| formula | system | functional | remark | log10(s_r) at 300 °C, with s_r the reactive sticking coefficient without blocking by the layer |
|---|---|---|---|---|
| elementary step IrCl(CO)₃* → IrCl(CO)₂* + CO* on Ir(111) at an Cl precoverage of 6.8 nm⁻² | 1.03 nm² of surface per periodic cell | harmonic transition-state theory on RPBE//rev-vdW-DF2 | the layer rearranges into a higher form than its reference, and a lower one may exist; may be too fast, as any rise to the separated fragments isn't counted | -17.2 |